Simulation summary

transition-state theory with Eckart tunneling on PBE0-D3(BJ)//ωB97X-D3(BJ) gives the gas-phase ligand-exchange reaction TaH3Cl2 + SiH4 → TaH4Cl + SiH3Cl (remark: not checked against measurements) a log10 k_HPL at 100 °C (k in cm³/molecule/s) of -25.8, a log10 k_HPL at 200 °C (k in cm³/molecule/s) of -22.3, a log10 k_HPL at 300 °C (k in cm³/molecule/s) of -20.6 and a log10 k_HPL at 400 °C (k in cm³/molecule/s) of -19.6.
transition-state theory with Eckart tunneling on PBE0-D3(BJ)//ωB97X-D3(BJ) gives the reaction of PtF6 with HBr to form PtBrF5 and HF in the gas phase (remark: the same calculation in ωB97M-V missed its lab check on rates; in ωB97M-V at 300 °C it's limited by collisions, so only an upper bound; overstated, as the saddle lies below the reactants; strong spin-orbit coupling is left out) a log10 k_HPL at 100 °C (k in cm³/molecule/s) of -9.6, a log10 k_HPL at 200 °C (k in cm³/molecule/s) of -9.5, a log10 k_HPL at 300 °C (k in cm³/molecule/s) of -9.5 and a log10 k_HPL at 400 °C (k in cm³/molecule/s) of -9.4.
transition-state theory with Eckart tunneling on ωB97M-V//ωB97X-D3(BJ) predicts that the gas-phase protolysis Pt(CH3)3Cp + HI → Pt(CH3)2CpI + CH4 (remark: this method missed its lab check on rates) has a log10 k_HPL at 100 °C (k in cm³/molecule/s) of -27.9, a log10 k_HPL at 200 °C (k in cm³/molecule/s) of -25.0, a log10 k_HPL at 300 °C (k in cm³/molecule/s) of -23.1 and a log10 k_HPL at 400 °C (k in cm³/molecule/s) of -21.7.
transition-state theory with Eckart tunneling on r²SCAN-D4//ωB97X-D3(BJ) gives the gas-phase abstraction Ru(cymene)(tmm) + F → Ru(cyclo[C(CH(CH3)2)CHCHC(CH2)CHCH])(tmm) + HF (cymene: p-cymene, tmm: trimethylenemethane) (remark: not checked against measurements; in ωB97M-V at 300 °C it's limited by collisions, so only an upper bound; overstated, as the saddle lies below the reactants) a log10 k_HPL at 100 °C (k in cm³/molecule/s) of -9.3, a log10 k_HPL at 200 °C (k in cm³/molecule/s) of -9.2, a log10 k_HPL at 300 °C (k in cm³/molecule/s) of -9.2 and a log10 k_HPL at 400 °C (k in cm³/molecule/s) of -9.2.